Compound	Symmetry	Functional	Result
tetragonal Sr2NiH5	I4mm, tetragonal	DFT-HSE06	computed Eg^dir 0.94 eV
hexagonal Ba3Sr3Sb2N2	P6_3/mmc, hexagonal	r2SCAN+rVV10	formation energy from the elements -1.14 eV atom⁻¹
orthorhombic KThP3O10	P2_12_12_1, orthorhombic	DFT-HSE06	computed bandgap energy 7.23 eV
monoclinic Na2Nb3Cl9	C2/m, monoclinic	DFT-r2SCAN	CBM effective mass 9.20 mₑ
trigonal Ca10(AsO4)6S	P-3, trigonal	DFT-r2SCAN	CBM effective mass 0.48 mₑ
monoclinic SrZn3Ge2	C2/m, monoclinic	DFT-r2SCAN	computed bandgap energy 0.00 eV
tetragonal FePt9In2	P4/mmm, tetragonal	DFT-r2SCAN	shear modulus G 73.2 GPa; elastic modulus (E) 198 GPa; ν 0.35; crystallographic density Dx 18 g/cc; K 227 GPa; universal anisotropy 0.40
orthorhombic La4InSnO	Cmcm, orthorhombic	DFT-r2SCAN	Vzz at the In nucleus -3.49 ×10²¹ V/m²; ηQ(In) 0.63; magnitude of the In quadrupole coupling constant 65.2 MHz; frequency of the uppermost In NQR line 10.5 MHz; Vzz at the Sn nucleus -4.73 ×10²¹ V/m²; ηQ(Sn) 0.98
CaLa2ScSe4	P2/m	r2SCAN+rVV10	density of electronic states at εF 0.50 per eV per atom
Co2PuI8	P-1	r2SCAN+U+rVV10	average net Bader charge per Co atom 0.85 e; average net Bader charge per Pu atom 1.79 e; average net Bader charge per I atom -0.44 e
monoclinic Cs3UNp2S6	C2/m, monoclinic	r2SCAN+rVV10	magnetic moment per atom 0.92 Bohr magnetons per atom
tetragonal MnGa	I4_1/amd, tetragonal	DFT-r2SCAN	unscreened Drude plasma frequency ħω_p 4.95 eV; smallest principal Drude plasma energy ħω_p 3.37 eV; ħω of the lowest plasmon 16.46 eV; localized surface plasmon resonance quality factor −ε1/ε2 at 633 nm 0.02; total solar absorptance of an opaque surface 42 %; visible transmittance T_vis at a film thickness of 10 nm 24 %
orthorhombic CdCoSnO4	Imma, orthorhombic	r2SCAN+U	magnetic moment per atom 0.00 Bohr magnetons per atom
Sr4Al5Si6	Cmc21	DFT-r2SCAN	density of electronic states at εF 0.28 per eV per atom
tetragonal Y5Ga2Al	I4/mcm, tetragonal	DFT-r2SCAN	shear modulus G 38.5 GPa; elastic modulus (E) 95.4 GPa; ν 0.24; crystallographic density Dx 4.80 g/cc; K 60.5 GPa; universal anisotropy 0.46
monoclinic Sr3AgSn3	C2/m, monoclinic	DFT-r2SCAN	ρλ product along the least favorable axis 152 ×10⁻¹⁶ Ω m²